DFT results

LaCoO<sub>3</sub> (No. 74), (010) in-plane biaxial strain of -3% by r2SCAN -> magnetic moment 0.29 μB/atom [experiment: LaCoO3 (phase not stated): saturation moment per atom 0.14 μB (epitaxial film under tensile strain)]